DFT results

Compound; Space group; System; Theory; Mean isomer shift against InSb [mm/s]
yttrium antimonide (YSb2); C2/m; 121Sb Mössbauer resonance; r2SCAN+rVV10; -0.43